Simulation summary

bare CoSi2(111), ending in a Si-Co-Si trilayer, O atom (bonded to C; O-C 1.18 Å) of intact adsorbed CoCp(CO)2, coverage 0.91 per nm² by PBEsol ΔSCF on r2SCAN+rVV10 geometries (remark: not checked against measurements; partly dissociated, with a bond stretched by over 18%) → core-level O 1s binding-energy shift (relative to O bonded to C in gaseous CoCp(CO)2, after adding the adsorbate-free surface's work function) -2.62 eV
bare monoclinic-phase HfO2 (-111) substrate, O atom (bonded to C, and to Hf of the surface; accepting an H bond from O) of intact adsorbed acetylacetone (enol), surface coverage 0.76 nm⁻² by PBEsol ΔSCF on r2SCAN+rVV10 geometries (remark: not checked against measurements; at best metastable, as a reacted form is lower) → shift in oxygen 1s binding energy from that of oxygen bonded to carbon in acetylacetone vapor -0.60 eV